Computed values

Calculations on CuAg2TeS3I in Cm with DFT-PBE yield a crystal density of 5.155 g cm⁻³, a mean nearest-neighbour (NN) spacing of 2.445 angstrom, a lattice parameter a of 8.990 angstrom, a b of 7.619 angstrom, a c-axis lattice parameter of 5.945 angstrom and a conventional unit-cell parameter β of 94.59 deg. With DFT-PBEsol, we obtain for Ta3Si2Ge4 in C2 a crystal density of 10.71 g cm⁻³, a mean nearest-neighbour (NN) spacing of 2.611 angstrom, a lattice parameter a of 4.879 angstrom, a b of 8.468 angstrom, a c-axis lattice parameter of 6.674 angstrom and a conventional unit-cell parameter β of 90.09 deg.